Computed values

Crystal; Space group; Case; Functional; Remark; Result; measured
Sn4Si3Ge; Cm; -; BEEF-vdW; -; electronic density of states near the Fermi level (within about 0.4 eV) 0.061 states/eV per atom; -
Ca3TaN3; Cmcm; -; rVV10; doubtful: it includes the strain energy of another functional's geometry; formation energy -1.22 eV atom⁻¹; -
Mo6B3C; Amm2, No. 38; -0.5% (001) biaxial strain; r2SCAN+D3(BJ)-ATM+SOC; -; atomic volume 11.1 Å^3/atom; -
MgPd2Al; Fm-3m, No. 225; -; r²SCAN; doubtful; mean Fermi speed 9.538 10⁵ m/s; -
WPtCuZn; F-43m, No. 216; -; GGA-PBEsol; -; computed VBM–CBM gap 0.00 eV; -
InAsS4; I-4; -; GGA-PBEsol; -; B_0 18 GPa; -
Hf2ZnGa; P4/mmm, No. 123; -; SCAN; doubtful: it includes the strain energy of another functional's geometry; formation energy -0.36 eV atom⁻¹; -
MgZnO2; Pmmn, No. 59; (100)-plane biaxial strain: +3%, cell clamped out of plane; HSE; -; computed VBM–CBM gap 3.80 eV; Mg0.5Zn0.5O (alloy): band gap 4.5 eV (film)
zinc molybdenum oxide; C2/c, No. 15; -; HSE; -; formation energy -1.75 eV atom⁻¹; ZnMoO4 (P-1): formation enthalpy -1139.7 kJ/mol
Zn4SSeTe2; Cm, No. 8; -; HSEsol; without LO-TO splitting; top zone-centre optical mode 305 cm^-1; -
Zr4CuRh; P4/mmm, No. 123; -; GGA-PBEsol; -; "electronic density of states near the Fermi level (within about 0.4 eV) 0.801 states/eV per atom; highest Gamma-point phonon wavenumber of the calculated cell 227.5 cm^-1"; -
BaSr2Mn2O8; R3m; -; PET-OMat-S (machine-learned potential); doubtful: the cell and its end members may not have kept one structure; mixing energy relative to Ba3Mn2O8 and Sr3Mn2O8 in the R-3m structure 14.93 meV atom⁻¹; -